La₄Sn₃ (I4̄3d, #220); Boltzmann equation in the hybrid HSE06; average frequency-normalised phonon broadening at 300 K at the HSE06 level 1.1 %
ordered MgSe₀.₅S₀.₅ (R3m, #160); r²SCAN; density 2.71 g/cm3; energy above the convex hull of competing phases 28 meV atom⁻¹; atomisation energy per atom 3.77 eV atom⁻¹